Calculated properties

Q: What does transition-state theory on rev-vdW-DF2//r²SCAN+rVV10 give for the reaction OH* + tBuOH → OtBu* + H2O (surface group's replacement) on hydroxylated anatase TiO2(001), with 4.7 terminal OH per nm² (1.28 nm² cell) (remark: not checked against measurements; the products lie above the transition state)?
A: The log10 of the surface reaction rate constant in s⁻¹, starting from the adsorbed state, at 100 °C is 8.0, the log10 of the surface reaction rate constant in s⁻¹, starting from the adsorbed state, at 200 °C is 9.1, the log10 of the surface reaction rate constant in s⁻¹, starting from the adsorbed state, at 300 °C is 9.8 and the log10 of the surface reaction rate constant in s⁻¹, starting from the adsorbed state, at 400 °C is 10.3.

Q: What does r²SCAN + T-matrix and Boltzmann transport give for the point defect Bi_In in bixbyite In2O3 (In site with C2 symmetry, charge state +2, free-carrier scattering neglected, defect concentration 1 × 10²⁰ cm⁻³) (remark: this method missed its lab check on dopants that give free carriers; the defect's scattering is probably a little low)?
A: The κph at 300 K for a 20 nm phonon-boundary scattering length is 3.54 W/(m·K), the κph at 300 K for a 100 nm phonon-boundary scattering length is 5.84 W/(m·K) and the κph at 300 K for a 1000 nm phonon-boundary scattering length is 9.79 W/(m·K).

Task: estimate the rev-vdW-DF2 result for subsurface O interstitial at the Si-terminated NbSi2(10-12) surface (10 O* per cell, areal density 9.8 nm⁻², weakest-binding one moved to its minimum-energy site 2.15–4.3 Å under the surface, other O* staying adsorbed) (remark: the layer reconstructs the surface, and other reconstructions may be lower).
Answer: O vibrational frequency (lowest of three modes, frozen lattice) 292 cm⁻¹, middle of three vibrational eigenfrequencies with only the O atom free to move 343 cm⁻¹ and frequency ν of the stiffest of the three localized O modes with the host held fixed 643 cm⁻¹

Task: estimate the DFT (r2SCAN) result for the polar Pca2₁ phase of HfO2 with 6.25 cat.% Na and compensating vacancies on 4.69% of O sites (cell relaxed to zero stress, single Hf30Na2O61 SQS, all units switched together through Pbcm, oxygen penetrating the cation planes) (remark: not checked against measurements).
Answer: activation barrier for ferroelectric switching 186.5 meV per formula unit, energy difference between the reversed and initial states at fixed dopant positions 19.7 meV per formula unit and half the switched polarization along c 68.0 μC/cm²

Q: What does PBEsol on r²SCAN geometries give for an added Hf atom in a-W39Si23N38 (optimized from starting points in the largest free-volume pockets, avg. over sites) (remark: not checked against measurements; a learned potential made the glass; the glass settled further at some sites; an estimate, as the glass settled further at some sites)?
A: The dissolution energy relative to bulk Hf is -2.22 eV.

Q: What does HSE06 on r²SCAN geometries give for Si-site Mo in the core of the 90° Si-core Shockley partial in SiC [F-43m, #216] (Burgers vector 1/6⟨112⟩, line along ⟨110⟩, glide plane (111), core structure: glide set, with the double-period reconstruction, one defect per 12.3 Å of line) (remark: the same calculation in r2SCAN missed its lab check in Si)?
A: The dislocation binding energy of the defect with charge +1, positive if attractive is 0.96 eV and the dislocation binding energy of the defect with charge 0, positive if attractive is 1.07 eV.

Task: estimate the r²SCAN ΔSCF on r²SCAN+rVV10 geometries result for an O atom (in C12H9Co2O6; bonded to C; O-C 1.17 Å; one of 4 alike) of reacted dicobalt hexacarbonyl tert-butylacetylene (split into C12H9Co2O6 (on Pt) and H (on Pt)) on bare Pt(111) (coverage 0.94 per nm²) (remark: not checked against measurements; other products may be lower).
Answer: ΔEB(O 1s) + Φ(adsorbate-free surface), relative to gaseous Co2(CO)6(HC≡CtBu), O bonded to C -2.72 eV, initial-state part of the O 1s shift (relative to O bonded to C in gaseous CCTBA, after adding the adsorbate-free surface's work function) -0.19 eV and final-state (screening) part of the O 1s shift (relative to O bonded to C in gaseous CCTBA, after adding the adsorbate-free surface's work function) -2.53 eV

Task: estimate the DD-PBE0 on HSE06 geometries result for Ir on Hf's site in monoclinic HfO2 [P21/c] (charge +2, spin 3/2, about C1 symmetry, nucleus: O with 1 Ir at 1.93 Å and 2 Hf at 2.13 Å, 1.93 Å from the atom with the most spin) (remark: the ground state is unsure).
Answer: ¹⁷O A_iso -4.54 MHz, axial component of the ¹⁷O hyperfine tensor, (A∥ − A_iso)/2 -6.41 MHz, e²qQ/h for ¹⁷O -5.48 MHz and Voronoi spin population of the atom 0.133 electrons

Q: What does DD-RSH-CAM give for Na on Zr's site in HfZrO4 [P21] (an ordered alloy)?
A: The distance of the Na atom from the lattice site, charge +1 is 0.33 Å.

Task: estimate the DFT (r2SCAN) result for the H_i–Al_Ge complex in α-Ge (at the measured lattice, charge 0, Cs symmetry, local vibrational mode: the highest of 5, an asymmetric Ge-H-Al stretch) (remark: the cell may be too small; rough, as the stretch pulls hard on its neighbours).
Answer: deuterium isotopic shift Δν in the harmonic approximation (D substituted for the defect H) -611.8 cm⁻¹ and harmonic isotopic frequency ratio ω_H/ωD (D substituted for the H atom of the defect) 1.408

Q: What does rev-vdW-DF2 give for SiH2Cl2* scission to SiH2Cl* + Cl* on Si-terminated PtSi (011) (axis convention b < a < c) precovered by 5.1 F nm⁻² (periodic surface cell of 1.58 square nanometres) (remark: this method missed its lab check on clean surfaces' barriers)?
A: The transition-state energy relative to the adsorbed reactant is 1.78 eV and the energy of the activated complex relative to the reactant in the gas phase is 1.43 eV.

Task: estimate the HSE06 on r²SCAN geometries result for an O atom (bonded to 4 Ga; 2.57 Å from the defect) at interstitial H (charge +1; as a hydroxyl; nearest metals Ga at 2.4 Å, Ga at 2.4 Å, Ga at 2.6 Å, Ga at 2.7 Å and Ga at 3.4 Å) in amorphous Ga2O3 (remark: such values missed their lab check; a learned potential made the glass).
Answer: ¹⁷O C_Q 2.86 MHz

Task: estimate the hybrid DFT (HSE06) result for the point defect Co_Si in sinoite (Si2N2O) (charge -1, spin 2, about C1 symmetry, nucleus: Si with 1 O at 1.59 Å and 3 N at 1.73 to 1.74 Å, 3.16 Å from the atom with the most spin).
Answer: Voronoi spin population of the atom 0.012 electrons, s contribution to the site's PAW-sphere spin magnetisation 0.003 electrons, l = 1 component of the spin population in the atom's PAW sphere 0.006 electrons and d contribution to the site's PAW-sphere spin magnetisation 0.006 electrons

Task: estimate the ωB97M-V/SMD//B3LYP-D4 result for the second transition state of water attack on the SiGe model cluster Ge(OH)F2-SiH3 in aqueous solution (Ge–Si cleavage pathway) (3 further explicit waters, in pure water, associative path; at this point: Ge-Si breaks and H transfer).
Answer: Wiberg bond index of the Ge–Si bond to the leaving group 0.39, intrinsic atomic orbital partial charge on the central germanium atom 1.60 e and IAO-derived partial atomic charge on the Si being displaced 0.57 e

Q: What does DFT (r2SCAN) give for the S_O–Hf_Si complex in low quartz (SiO2) (charge state 0) (remark: such values missed their lab check)?
A: The initial-state chemical shift of the silicon 2p binding energy for one atom 3.5 Å from the centre of the defect, referenced to the perfect lattice is -0.22 eV, the initial-state chemical shift of the oxygen 1s binding energy for one atom 3.5 Å from the centre of the defect, referenced to the perfect lattice is -0.01 eV, the initial-state O 1s BE shift vs. pristine bulk (one atom at 3.8 Å from the defect center, lower-valued of 2 distinct environments there) is -0.15 eV, the initial-state O 1s core-level binding energy shift relative to the pristine crystal for an atom 3.8 Å from the defect center (higher value of 2 inequivalent site types at that distance) is -0.04 eV, the initial-state chemical shift of the silicon 2p binding energy for one atom 3.8 Å from the centre of the defect, referenced to the perfect lattice is -0.01 eV and the initial-state chemical shift of the silicon 2p binding energy for one atom 3.9 Å from the centre of the defect, referenced to the perfect lattice is -0.16 eV.

Task: estimate the optB88-vdW//rev-vdW-DF2 result for Al(C2H5)Cl* dissociating to Al(C2H5)* + Cl* on Al/Cu-terminated θ-CuAl2(101) (remark: this method puts whole depositions too far uphill).
Answer: reaction energy for separately adsorbed reactants and products 0.09 eV

Task: estimate the DFT (r2SCAN) result for a Ga atom (bonded to 4 O; 3.67 Å from the defect) at an O vacancy holding two H (charge +2; as one H on metal and a hydroxyl; the missing O was bonded to 1 In and 2 Ga; nearest metals Ga at 1.8 Å, Ga at 1.9 Å, In at 2.5 Å, Ga at 3.2 Å and Ga at 3.6 Å) in amorphous In-Ga oxide (In:Ga = 1:5) (remark: not checked against measurements; a learned potential made the glass; without the cell's charged background, about 0.2 eV higher per unit of positive charge; with the core hole its sign may differ).
Answer: initial-state contribution to the Ga 1s binding energy shift from the average over Ga atoms in the defect-free film 0.10 eV and initial-state Ga 1s core-level binding energy shift relative to the same atom in the defect-free structure 0.39 eV

Task: estimate the result of a mean-field microkinetic model on optB88-vdW//rev-vdW-DF2 (worse than guessing on published processes) for thermal ALD of Rh on Rh(100) using CpRh(butadiene) followed by O3 and then H2 (doses: 10 Pa for 2 s then 100 Pa for 10 s then 100 Pa for 10 s, with 5 s purges) (remark: this model missed its lab check; the precursor already loosens a ligand as it lands; the model has no sink for the precursor's carbon, so any that stays limits growth; saturation is unsure, as dense layers rebuild the surface; no growth of Rh, with solid C favoured; that may be false, as this functional puts deposition too far uphill; a gap in growth may be false, as a full layer can jam in the model).
Answer: net areal density of Rh atoms added per cycle at 100 °C 0.016 atoms/nm²

Task: estimate the HSE06 ΔSCF on r²SCAN+rVV10 geometries result for an Al atom (in CH3Al; bonded to C, and to 3 O of the surface) of the adsorbed product of the step O-H* + O-AlMe2* → (O)2AlMe* + CH4 (earlier: AlMe3 monomer binds at O-H and loses Me as CH4) on hydroxylated h-La2O3(0001) with 10.0 OH nm⁻² (θ = 0.83 nm⁻²) (remark: not checked against measurements; one of several forms of this termination; the surface is metastable, as it has a lower form; the product may have lower forms; a little less sure, as it converged slowly).
Answer: Al 2p3/2 CLS (ref. Al bonded to 3 C in TMAl gas) -3.12 eV

Q: What does LAK with a full core hole on r²SCAN geometries give for an O atom (neighbours Ga at 1.86 Å (which has 4 O), In at 2.10 Å (5 O), Zn at 2.12 Å (4 O), In at 2.53 Å (6 O)) in a-In–Ga–Zn–O with cation ratio In:Ga:Zn = 2:1:1 (melt-quench model no. 6, without defects, 1 eV smearing, energy calibration from the experimental ZnO peak position) (remark: not checked against measurements; a learned potential made the glass)?
A: The O K-edge absorption intensity at the top of peak 1 of 4 (as a cross section) is 0.97 Mb, the cross section at the 2nd of 4 maxima in the O K-edge NEXAFS is 0.81 Mb, the O K-edge XANES peak cross-section (peak 3 of 4) is 0.81 Mb and the absolute height of the 4th of 4 oxygen K-edge XAS peaks is 0.46 Mb.

Q: What does r²SCAN with semicore states give for a Ga atom (bonded to 4 O at 1.82 to 1.92 Å) in amorphous Ga-Zn-O with Ga:Zn = 1:1 (non-defective cell, melt-quench realization 6) (remark: such values missed their lab check; a learned potential made the glass)?
A: The ⁷¹Ga quadrupole coupling constant (C_Q) is -20.0 MHz.

Q: What does PBEsol on HSE06 geometries give for As on N's site next to Mn on Ga's site in wurtzite GaN [P63mc] (charge +1, spin 3/2, about Cs symmetry, nucleus: Mn with 3 N at 1.89 to 1.90 Å and 1 As at 2.28 Å, part of the defect and with the most spin)?
A: The Voronoi spin population of the atom is 2.733 electrons.

Q: What does DFT-LDA give for rutile TiO2 with 1 Ti replaced by Bi and 1 by Ta in a supercell of 16 formula units (lowest in energy of the configurations sampled, zero-stress C2 structure, undistorted rutile axes a ≤ b, monodomain at 0 K with strain held fixed) (remark: the same calculation in r2SCAN+rVV10 missed its lab check; the rutile cell can't hold a distortion that may lower it; functionals disagree on how polar it is; the cell is polar, so this may be a frozen ferroelectric's response; undoped rutile TiO2 comes out much too soft)?
A: The large-signal permittivity along c over ±1 MV/cm is 291, the change in c-axis polarization from 0 to 1 MV/cm is 25.68 μC/cm² and the energy stored per unit volume in a 1 MV/cm field parallel to c is 9.40 J/cm³.

Task: estimate the r²SCAN+rVV10 result for SiH3(NMe2) adsorbed on hydroxylated monoclinic ZrO2(001), with 7.5 bridging OH per nm² (coverage 0.93 per nm², intact) (remark: not checked against measurements; at best metastable, as a reacted form is lower in r2SCAN+rVV10).
Answer: adsorption energy, negative when adsorption is favourable -0.91 eV

Q: What does G0W0@ωB97X-D3(BJ)//ωB97X-D3(BJ) give for gaseous ScFCl2 (name: dichlorofluoroscandium) (remark: not checked against measurements)?
A: The IE of occupied level 1, numbered from the top with degenerate levels merged is 12.0 eV, the IE of occupied level 2, numbered from the top with degenerate levels merged is 12.3 eV, the IE of occupied level 3, numbered from the top with degenerate levels merged is 12.8 eV, the IE of occupied level 4, numbered from the top with degenerate levels merged is 13.3 eV, the IE of occupied level 5, numbered from the top with degenerate levels merged is 15.2 eV and the IE of occupied level 6, numbered from the top with degenerate levels merged is 15.6 eV.

Q: What does hybrid DFT (HSE06) give for an O dangling bond (backed by one Si) with added OH near the interface of SiO2 on Si(001) (model 2) (within non-crystalline SiO2, 3.8 Å from interface no. 2) (remark: one site in one model; the site was built around H, so may be tight; a lower structure may be missing; not checked against measurements)?
A: The binding energy of OH at the defect relative to a free OH radical (positive if bound), same charge 0 before and after is 2.01 eV.

Q: What does DFT (PBEsol) give for Be on In's site next to a vacancy of In in zinc-blende InP [F-43m] (in the lowest form on its migration path) (remark: the pair may not be bound; the same calculation in r2SCAN missed its lab check)?
A: The minimum principal component of the elastic dipole tensor, charge state -4, Fermi level at the valence band maximum (positive for expansion) is -20.6 eV, the intermediate principal value of the elastic dipole tensor (positive = expansive) for charge state -4, Fermi level at the VBM is -20.0 eV and the largest principal elastic dipole component, q = -4, Fermi level referenced to and set at the VBM (positive sign for lattice dilation) is -18.3 eV.

Q: What does PBE0-D3(BJ)//ωB97X-D3(BJ) give for the gas-phase ligand exchange AlH(CH3)2 + SiCl(CH3)3 → AlH(CH3)Cl + Si(CH3)4 (remark: not checked against measurements)?
A: The H(products) − H(reactants) at 298 K is -55.0 kJ/mol.

Q: What does binary-encounter-Bethe (BEB) theory on G0W0 levels//ωB97X-D3(BJ) give for gaseous Rh(dmae)2 (name: bis(2-dimethylaminoethoxo)rhodium) (remark: not checked against measurements)?
A: The peak total electron-impact ionisation cross-section is 41.1 Å² and the electron energy at the ionization cross section maximum is 75 eV.

Q: What does rev-vdW-DF2 give for the reaction H2O* + O* → 2 OH* on Si-terminated TaSi2(10-12) precovered with 11.8 O per nm² (1.53 nm² cell) (remark: the layer has a lower arrangement that the search missed; the surface itself rearranges; the layer rearranges into a lower form than its reference; the barrier may be too low, as DFT didn't follow the whole path)?
A: The length of the breaking O-H bond in the transition state is 1.25 Å, the length of the forming H-O bond in the transition state is 1.19 Å, the absolute value of the transition-state imaginary frequency, frozen slab is 506 cm⁻¹, the net atomic Bader charges summed over the adsorbate in the transition state is -1.53 e and the ZPE correction to the forward barrier is -0.10 eV.

Task: estimate the DFT-LDA result for an anatase cell of 8 TiO2 units with 1 Be and 2 Ta occupying Ti positions (lowest-energy configuration found, zero stress, space group P1, axes of the ideal anatase cell with a ≤ b) (remark: the same calculation in r2SCAN+rVV10 missed its lab check; the cell is polar, so this may be a frozen ferroelectric's response).
Answer: relative weight of the soft mode in the phonon part of the permittivity (E ∥ b) 0.20 and fractional soft-mode contribution to ε_ion along c 0.24

Task: estimate the harmonic transition-state theory on optB88-vdW//rev-vdW-DF2 result for SiHCl3* → SiHCl2* + Cl* on Br-precovered, Si-terminated Mo3Si(110) (7.4 Br/nm²) (periodic surface cell of 1.35 square nanometres) (remark: the same calculation in rev-vdW-DF2 missed its lab check on clean surfaces' barriers; an adsorbed state may be short-lived; the barrier may be too high, as the path starts above the reactants' lowest state; the layer rearranges into a higher form than its reference, and a lower one may exist; a lower path may have been missed).
Answer: log10 of the reverse rate constant in s⁻¹ at 300 °C, per site at unit coverages 9.1